DFT results

Compound, Case, Theory, Remark, Result
cubic Y2O3, "substitutional Ge on the Y site adjacent to substitutional F on the O site, net charge +2, at the Y lattice position having 6 O atoms 2.25 to 2.33 Å away", DFT (r2SCAN), such values missed their lab check, "initial-state O 1s core-level shift ΔEB with respect to the perfect crystal for the atom at 1.9 Å from the defect centre 1.57 eV; initial-state O 1s ΔBE referenced to the defect-free host (1 atom, distance to defect center 2.0 Å, algebraic minimum over 2 nonequivalent sites at that distance) 1.51 eV; initial-state O 1s core-level shift (CLS, binding-energy scale) from pristine bulk for one atom in the shell 2.0 Å from the defect center, higher in value of the shell's 2 site classes 1.57 eV; initial-state O 1s core-level shift ΔEB with respect to the perfect crystal for the atom at 3.2 Å from the defect centre 1.57 eV; initial-state O 1s ΔBE referenced to the defect-free host (1 atom, distance to defect center 3.4 Å, algebraic minimum over 2 nonequivalent sites at that distance) 0.07 eV; initial-state O 1s core-level shift (CLS, binding-energy scale) from pristine bulk for one atom in the shell 3.4 Å from the defect center, higher in value of the shell's 2 site classes 0.54 eV"
the reaction Rh(EtCp)(chd)* → Rh(cyclo[CH2CHCHCHCHCH])(EtCp)* + H* on Rh(111) precovered with 7.6 O per nm², "1.57 nm² cell, chd: 1,3-cyclohexadiene", rev-vdW-DF2, "this method missed its lab check on clean surfaces' barriers; the layer has a lower arrangement that the search missed; counts from the reactant's rearranged layer; the top may be too high, as its layer is in a higher form than the reactant's; the search may have missed a lower arrangement of the layer; it binds differently on the clean surface", "transition-state energy relative to that on the clean surface, both referenced to the gas phase -0.22 eV"
a-InGaZnO (In:Ga:Zn = 3:2:1), "In atom (bonded to 5 O and 1 H; to 6 O without the defect; 1.95 Å from the defect) at an O vacancy holding one H (charge -1; as H on metal; the missing O was bonded to 4 In; nearest metals In at 1.9 Å, In at 2.1 Å, In at 2.4 Å, In at 2.9 Å and Ga at 3.5 Å)", DFT (r2SCAN), "not checked against measurements; a learned potential made the glass; it may ionize in a larger cell; metals trap two of the electrons, and in HSE06 such forms are almost never as stable as charge +1; without the cell's charged background, about 0.2 eV higher per unit of positive charge; with the core hole its sign may differ", "initial-state indium 1s core-electron binding energy minus its mean value in the film without defects 0.22 eV; In 1s binding energy shift in the initial-state approximation, relative to the same atom without the defect 0.20 eV"
interstitial O2 molecule in a-InGaO with In:Ga = 2:1, "at a site beside a void where it rests at charge 0 as a triplet O2 molecule, with O bonded to In at 2.33 Å, In at 2.52 Å, and O bonded to In at 2.64 Å, In at 2.65 Å, Fermi level at the conduction band minimum, against O2 gas", DD-PBE0, "a learned potential made the glass; not checked against measurements, and a related check on crystals missed; without dispersion; one site in one model", "E_form, charge state -1 0.77 eV; E_form, charge state -2 -0.39 eV"
LaF3(0001) slab, "ligand transfer F* + AlCl2(CH3) → Cl* + AlFCl(CH3), which hands Cl to a top La atom (originally bonded to 9 F), 1.33 nm² surface cell", RPBE//r²SCAN+rVV10, not checked against measurements; other bonds change too, "energy change of reaction, separated reactants to products after desorption -0.12 eV; reaction energy from the separated reactants to the adsorbed products, before desorption -1.49 eV; reaction energy of the product desorption step 1.37 eV"
bare TiC(100) surface, "ordered monolayer of the thiol C12H26S (R-SH → RS* + ½ H2, R = dodecyl), 5.36 molecules/nm², 1 per cell", rev-vdW-DF2, this kind of calculation missed its lab check, "d_SAM (top uncoated-surface atom to top adsorbate atom, excl. H) 15.8 Å"
amorphous GaZnO_x (Ga/Zn = 1/2), "Ga atom (bonded to 4 O at 1.79 to 1.89 Å), undefected host, quenched structure no. 5", DFT (r2SCAN), "such values missed their lab check; a learned potential made the glass; the sign means little, as η is near 1", quadrupole interaction constant C_Q of the ⁷¹Ga nucleus -19.1 MHz; EFG asymmetry parameter η 0.95
CCHCHC(O)CCHCHC(a) → CCHCHCO(a) + CCHCHC(a) on the platinum (111) surface, -, rev-vdW-DF2, this method missed its lab check, activation barrier relative to the adsorbed reactant 0.88 eV
amorphous Ga-Zn oxide (Ga:Zn = 5:1), "O atom (bonded to 3 Ga at 1.88 to 1.94 Å), defect-free, quenched sample 3", DFT (r2SCAN), such values missed their lab check; a learned potential made the glass, oxygen-17 quadrupolar coupling C_Q 5.49 MHz; EFG asymmetry parameter η 0.12
"hydroxylated α-Al2O3(0001), with 15.3 bridging OH per nm²", "band of the O-H stretch of hydrogen-bonded OH bonded to two Al (the lower in wavenumber of 2 such; one mode per cell) at the reacting site after the step O-SiMe3* + AlMe3 → O-AlMe2* + SiMe4 (earlier: SiMe3(NMe2) binds at O-H and loses NMe2 as HNMe2), 1.4 nm² cell", r²SCAN+rVV10, the product may have lower forms, "average length of the stretching bonds 0.968 Å; k∥ (Cartesian, interatomic, along the bond) 44.5 eV/Å²; H···C hydrogen bond distance 1.91 Å"
4H-SiC, "substitutional Re on the Si site, 4H polytype, charge +1, spin 1, on the quasi-cubic site of Si, about C3v symmetry, nucleus: Re with 4 C at 1.97 to 1.99 Å, part of the defect and with the most spin", hybrid DFT (HSE06), "transition-metal guests' couplings missed their lab check; the orbital term is left out, and may be large", anisotropic ¹⁸⁷Re hyperfine constant b (A∥ = a + 2b) 16.7 MHz
Ta-O bond breaking by HF(aq) in Ta2O5 modeled as a TaO(OH)2-OTaO(OH)2 cluster, "no further explicit waters, etchant at 1 mol/L, a path on which the metal first binds the new group", B3LYP-D4/C-PCM, "this method missed its lab check; the metal has fewer neighbors than in many solids, so may react far more easily than its film; the metal may hold too few waters; ωB97M-V's barriers on metals are below measured ones; forms with a further bridge, which can be much lower, were left out", Gibbs energy change at 25 °C on going from the structure at the foot of the ωB97M-V barrier to the one at its top 56.1 kJ mol⁻¹